Simulation summary

Task: estimate the PBEsol result for Ca2Ge2Te3Se (Pm).
Answer: speed of sound (longitudinal, polycrystalline) 4.092 km/s, S-wave velocity of the polycrystalline material 2.371 km/s and θD from the mean sound velocity 259.4 K

Q: What does HSE06 give for WGeSi (Cmmm)?
A: The heat of formation is -0.13 eV atom⁻¹.

Task: estimate the LDA result for Y2Sc (Cmcm) (in the unit cell of La2Sc).
Answer: DOS within ~0.4 eV of EF 1.768 states/eV per atom

Task: estimate the PBEsol result for SrGa2Ge2O8 (P-3).
Answer: theoretical E_gap 2.96 eV